Simulation summary

crystal & theory & E$_v$(TiO$_2$) - E$_v$(SnO$_2$) [eV] & E$_c$(TiO$_2$) - E$_c$(SnO$_2$) [eV] \\
\hline
TiO$_2$ (100) (P4$_2$/mnm)/tetragonal SnO$_2$ (101) heterostructure & r²SCAN+rVV10 with HSE06 band edges & 0.376 & 0.898 \\